Computed values

- otherwise hydrogen-covered silicon (001)-(2×1) surface with SB steps in the rebonded configuration, reaction Si3H8(g) → SiH(SiH3)2* + H* (dissociative adsorption) at the two atoms of the upper terrace's last dimer (bare Si and bare Si), surface supercell of 4.73 nm²: HSE06-D3(BJ)//r2SCAN+rVV10 with a CCSD(T) cluster correction (remark: r2SCAN+rVV10 missed its lab check on barriers) activation energy from the adsorbed state 0.36 eV, TS energy vs. separated reactants -0.11 eV, reverse barrier height Eb,rev 2.43 eV, ΔE‡_overall, largest rise from any state to a subsequent one 0.36 eV
- methylated a-SiO2 slab modeling SiOCH, bearing 2.8 Si-CH3 groups and 1.4 OH groups per nm², reaction C5H15N2OSi* + H* → C5H16N2OSi at a full inhibitor layer of tris(dimethylamino)(methyl)silane (bound by SiMe(NMe2)3 + H* → SiC5H15N2* + C2H7N; 0.7 per nm²), supercell area of 1.45 nm²: HSE06-D3(BJ)//r2SCAN+rVV10 (remark: r2SCAN+rVV10 missed its lab check on layers' densities and losses; a higher saddle may lie on the way; from a constrained structure, not a true saddle; one patch of a glass that a learned potential made; the saddle may be that of another motion; the slab may have a lower form) activation energy barrier 6.24 eV